| compound | space group | method | remark | highest-frequency Γ mode without LO–TO splitting [1/cm] |
|---|---|---|---|---|
| CdMg₅S₅Se | P3m1, no. 156 | r²SCAN | without LO-TO splitting | 402 |